Simulation summary

Compound  Space group  Case  Functional  Ionisation energy [eV]
Pb4MgS4Se (110) surface  No. 12  11.6 Å thick film  DFT (PBEsol)  4.68